First-principles data

When the point defect Cd_{C} in 3C-carborundum (#216) (charge state +4) is calculated with DFT-HSE06 (remark: from a small supercell, whose images affect the defect strongly), the distance between Cd and its 4 nearest Si neighbours is 2.40 Å.